DFT results

With r2SCAN, we obtain for S in place of Sc at the Al₃Sc(111) / TaN(0001) (WC-type, N-terminated) coincidence interface (1 solute per 0.87 nm², 1:4 surface unit cell match, twist angle 0°, TaN strain -1.6% and -1.6%) (remark: not checked against measurements; an idealized interface, with no sites tried inside the TaN; the conductor would break within itself first; the fracture surfaces are metastable) an E_seg^FS, substitutional solute from bulk Al₃Sc to the Al₃Sc fracture surface (negative = bound) of -2.14 eV.